With PW91, we obtain for the barium cobalt platinum arsenide BaCoPtAs2 (space group I-4m2) (on the lattice of BaCoNiAs2) (remark: doubtful) a net magnetic moment μ of 0.23 Bohr magnetons per atom.